HSE06 on r2SCAN geometries predicts that a Ga atom (bonded to 4 O; to 5 O without the defect; 1.09 Å from the defect) at an O vacancy (charge 0; the missing O was bonded to 2 Ga and 1 Zn; nearest metals Ga at 1.1 Å, Zn at 2.1 Å, Ga at 2.8 Å, Ga at 3.0 Å and Ga at 3.2 Å) in InGaZnO4 in the amorphous phase (remark: such values missed their lab check; a learned potential made the glass; the sign means little, as η is near 1) has a quadrupole coupling C_Q of ⁷¹Ga of -22.4 MHz.